DFT results

crystal  space group  theory  result
Au3AgSr2Sb4  P-4m2  r²SCAN+rVV10  silver 4d occupation number per atom 9.9; centre of gravity of the occupied Ag 4d states with respect to the Fermi energy -5.16 eV; gold 5d occupation number per atom 9.7; centre of gravity of the occupied Au 5d states with respect to the Fermi energy -5.13 eV; antimony 5s occupation number per atom 1.8; centre of gravity of the occupied Sb 5s states with respect to the Fermi energy -9.67 eV
VCuSb  P4/nmm  DFT (r2SCAN)  magnitude of CQ(Cu) 4.62 MHz; highest NQR transition frequency for Cu 2.31 MHz; principal component of the electric field gradient at the antimony site -10.4 ×10²¹ V/m²; Sb-site field-gradient asymmetry parameter 0.00; magnitude of CQ(Sb) 136 MHz; highest NQR transition frequency for Sb 40.9 MHz
Al2Co9Nb  P4/mmm  DFT (r2SCAN)  product of resistivity and electron mean free path along the least favourable axis 30.2 ×10⁻¹⁶ Ω m²; spin polarization P of the electric current 43 %
ZnMg2Ca2  C2/c  DFT (r2SCAN)  formation enthalpy -0.12 eV atom⁻¹